DFT results

PBE gives CrB-type YSi an average volume per atom of 21.7 Å³/atom.

r2SCAN gives RhNiGe (No. 189) an average volume per atom of 12.9 Å³/atom.